First-principles data

HSE predicts that Bi₂TeS₂ (R3m, no. 160) has a computed electronic band gap of 1.15 eV.

the RPA on a reaction (on r²SCAN's orbitals) gives ZrCuSn (Pnma, no. 62) an energy released on reaction with solid S (RPA) of 2.35 eV per S atom.